Calculated properties

With DFT-LDA, we obtain for a (100) thin film of InPd$_{2}$Lu$_{2}$ (with a thickness of about 8 Å, orientation given in the ordered crystal's own axes) (remark: doubtful) a DOS near E$_{F}$ (about ±0.2 eV) of 0.694 states/eV per atom.